DFT results

* AgAuSrSnCl6 (space group R3, No. 146): MACE-MPA-0 (machine-learned potential) average volume per atom 30 Å^3/atom